Simulation summary

At the HSE06 level, a tin-on-calcium substitution (Sn_Ca) in CaGe2O5 (Pbam) (on 1 of 4 sublattice sites) shows a cell parameter a of 7.407 Å, a lattice parameter b of 8.292 Å, a lattice parameter c of 5.755 Å, an average nearest-neighbor distance at the 8-coordinate dopant site of 2.507 Å and a change in cell volume per atom of 1.751 %. According to r²SCAN, Sr2Ru3O8 (C2/m) has a cell parameter a of 11.68 Å, a lattice parameter b of 6.354 Å and a lattice parameter c of 5.162 Å. According to r²SCAN, PtPd3Ga4 (R3) has a cell parameter a of 6.956 Å and a lattice parameter c of 8.461 Å. According to r²SCAN, La substituting for Sr in Sr2Au3Al6 (P31m) (1 in 6) has a cell parameter a of 7.972 Å, a lattice parameter c of 4.258 Å, an average nearest-neighbor distance at the 15-coordinate dopant site of 3.391 Å and a change in cell volume per atom of -0.197 %. At the r²SCAN level, a tantalum-on-vanadium substitution (Ta_V) in V3Cr4 (R-3) (on 1 of 12 sublattice sites) shows a cell parameter a of 10.86 Å, a lattice parameter c of 5.023 Å, an average nearest-neighbor distance at the 8-coordinate dopant site of 2.563 Å and a change in cell volume per atom of 1.612 %. According to PBEsol, Si3C (P-1) has a cell parameter a of 3.355 Å, a lattice parameter b of 6.046 Å and a lattice parameter c of 11.70 Å. According to r²SCAN, a gold-on-magnesium substitution (Au_Mg) in trirutile-type magnesium tantalate (on 1 of 4 sublattice sites) has a cell parameter a of 4.756 Å, a lattice parameter c of 9.296 Å, an average nearest-neighbor distance at the 6-coordinate dopant site of 2.266 Å and a change in cell volume per atom of 2.519 %. At the r²SCAN level, Hf2ZrRhAu2Al3 (Amm2) shows a cell parameter a of 4.105 Å, a lattice parameter b of 11.67 Å and a lattice parameter c of 6.694 Å. At the PBEsol level, MnFeCoNi (I-4m2) shows a cell parameter a of 3.461 Å and a lattice parameter c of 6.918 Å. At the r²SCAN level, In substituting for Sn in NiSnF6 (R-3) (1 in 4) shows a cell parameter a of 5.075 Å, a lattice parameter c of 13.81 Å, an average nearest-neighbor distance at the 6-coordinate dopant site of 2.077 Å and a change in cell volume per atom of -0.230 %. At the PBEsol level, an iron-on-copper substitution (Fe_Cu) in YZrCu4Si4 (P4/mmm) (dopant: Fe, 6.25%) shows a cell parameter a of 3.838 Å, a lattice parameter c of 9.911 Å, an average nearest-neighbor distance at the 4-coordinate dopant site of 2.255 Å and a change in cell volume per atom of -0.145 %. At the r²SCAN level, a platinum-on-palladium substitution (Pt_Pd) in Sr2Pd2Ag (P4/mbm) (on 1 of 12 sublattice sites) shows a cell parameter a of 7.620 Å, a lattice parameter c of 4.248 Å, an average nearest-neighbor distance at the 9-coordinate dopant site of 3.032 Å and a change in cell volume per atom of -0.114 %. At the r²SCAN level, PdCr2Te4 (I41/amd) shows a cell parameter a of 7.986 Å and a lattice parameter c of 11.29 Å. According to r²SCAN, PtNiAl3 (P3m1) has a cell parameter a of 4.117 Å, a lattice parameter c of 5.032 Å, a mass density of 7.527 g/cm³, a mean nearest-neighbour distance of 2.467 Å and an avg. distance from Ni to its 11 NNs of 2.607 Å. At the HSE06 level, HgSbTeI (Cm) shows a cell parameter a of 12.20 Å, a lattice parameter b of 4.284 Å, a lattice parameter c of 5.697 Å, a mass density of 6.470 g/cm³, a mean nearest-neighbour distance of 2.882 Å and a conventional unit cell angle β of 96.02 deg. According to r²SCAN, Au substituting for Ni in Cr3Ni (Pm-3n) (1 in 8) has a cell parameter a of 4.491 Å, an average nearest-neighbor distance at the 12-coordinate dopant site of 2.610 Å and a change in cell volume per atom of 2.185 %. According to r²SCAN+rVV10, a chlorine-on-selenium substitution (Cl_Se) (site 2 of 3) in ZrMoSe3Te (P3m1) (on 1 of 12 sublattice sites) has a cell parameter a of 3.541 Å, a lattice parameter c of 13.31 Å, an average nearest-neighbor distance at the 3-coordinate dopant site of 2.559 Å and a change in cell volume per atom of 0.147 %. According to r²SCAN, Sb substituting for Rh in ZnRhF6 (R-3) (1 in 4) has a cell parameter a of 4.992 Å, a lattice parameter c of 13.76 Å, an average nearest-neighbor distance at the 6-coordinate dopant site of 1.893 Å and a change in cell volume per atom of 1.252 %. At the r²SCAN level, Li substituting for Cr in TaCr2 (Fd-3m) (25% Li) shows a cell parameter a of 6.868 Å, an average nearest-neighbor distance at the 6-coordinate dopant site of 2.487 Å and a change in cell volume per atom of -1.458 %. At the r²SCAN level, Ta7VC8 (P-1) shows a cell parameter a of 3.133 Å, a lattice parameter b of 5.433 Å and a lattice parameter c of 10.39 Å. At the r²SCAN level, CaZn3In (Fmm2) shows a cell parameter a of 6.002 Å, a lattice parameter b of 6.014 Å, a lattice parameter c of 11.43 Å, a mass density of 5.649 g/cm³, a mean nearest-neighbour distance of 2.691 Å and an avg. distance from In to its 5 NNs of 2.708 Å. According to r²SCAN, CrHfAs2 (P-3m1) has a cell parameter a of 3.708 Å and a lattice parameter c of 6.211 Å. According to PBEsol, a silicon-on-germanium substitution (Si_Ge) (5-fold site) in La3Pd4Ge4 (C2/m) (on 1 of 12 sublattice sites) has a cell parameter a of 5.990 Å, a lattice parameter b of 25.12 Å, a lattice parameter c of 4.148 Å, an average nearest-neighbor distance at the 5-coordinate dopant site of 2.443 Å and a change in cell volume per atom of -0.317 %. At the r²SCAN+rVV10 level, Sb2Se2Te (R-3m) shows a cell parameter a of 4.116 Å and a lattice parameter c of 29.78 Å. In the lab, Sb2Se2Te (R-3m) shows a = 4.115 Å (tetradymite type).